Calculated properties

- Pd₆Au₅Ga in Immm: r2SCAN permittivity at 633 nm (ε1) -8.7, permittivity at 633 nm (ε2) 18